formula; space group; case; functional; remark; formation energy [eV]
RhCoCu₂Al₆; #156; Co_Al⁰ center (next to 6 Al, 4 Cu and 1 Rh), 30-atom supercell, referenced to the pure elements; r2SCAN+rVV10; -; 1.5
PdSbSe; P213; neutral C interstitial, 24-atom cell, from the pure elements; DFT-PBEsol; -; 4.2
In5As4Sb; Cm; neutral In vacancy (next to 4 As), 30-atom cell, from the pure elements; OFR2; doubtful: it includes the strain energy of another functional's geometry; 3.6
Rb2TcCl6; Fm-3m; neutral Cl vacancy, 36-atom cell, from the pure elements; DFT-PBEsol; -; 2.0
Mg4IrPdIn2; P-6m2; neutral Mg vacancy (next to 3 In, 1 Ir, 4 Mg and 3 Pd), 32-atom cell, from the pure elements; vdW-DF-cx; doubtful: it includes the strain energy of another functional's geometry; 0.7
La2Pd4InAl3; C222; neutral Al-on-La antisite, 30-atom cell, from the pure elements; SevenNet-l3i5 (machine-learned potential); doubtful: it relaxed to a cell whose proportions differ from the given one's by over 8%; 2.0
Nb₆Mo₅Ge; #12; Ge_Mo⁰ center (site 2 of 3), 24-atom supercell, referenced to the pure elements; PET-OMat-S (machine-learned potential); -; 0.2
Hf₃Fe₂In; #123; Hf_Fe⁰ center, 24-atom supercell, referenced to the pure elements; DFT (LDA); doubtful: it includes the strain energy of another functional's geometry; 2.3
Pd₅Al₃; #193; Alᵢ⁰ center, Al-rich case, periodic cell with 32 atoms; vdW-DF3-opt1; doubtful: it includes the strain energy of another functional's geometry; -1.2
Ti₄GaSiC₂; #187; Ti_Ga⁰ center, 32-atom supercell, referenced to the pure elements; DFT (r2SCAN); -; 1.6
Hf₂Zr₂Se₅Te₃; #156; Hf_Zr⁰ center (site 1 of 2), 36-atom supercell, referenced to the pure elements; r2SCAN+D3(BJ); -; 0.1
Al₇P₃As₄; #160; Va_As⁰ center (site 4 of 4), 42-atom supercell, referenced to the pure elements; rev-vdW-DF2; doubtful: it includes the strain energy of another functional's geometry; 3.6
Nb₃Ge₂; #127; Va_Nb⁰ center (4-fold site), Ge-rich case, periodic cell with 30 atoms; MACE-MPA-0 (machine-learned potential); -; 1.7
W3Mo2GeSi9; Fmm2; neutral Mo vacancy, 45-atom cell, from the pure elements; BEEF-vdW; doubtful: it includes the strain energy of another functional's geometry; 3.5
WFeIr₂; #123; Va_W⁰ center, 32-atom supercell, referenced to the pure elements; OFR2; doubtful: it includes the strain energy of another functional's geometry; 2.0
Cd₂Zn₄S₅Se; #8; Seᵢ⁰ center, 36-atom supercell, referenced to the pure elements; DFT (LDA); doubtful: it includes the strain energy of another functional's geometry; 1.3